Formula	Space group	Case	Functional	Local magnetic moment on Rh [μB]	Defect relaxation volume [Å^3]	Nearest Rh–Ti separation [Å]	Nearest Rh–Si separation [Å]
Ti5Si3	P63/mcm, hexagonal	Rh replacing Ti (Rh_{Ti}), lowest-energy inequivalent site	r2SCAN meta-GGA	0	-4.8	2.56	2.58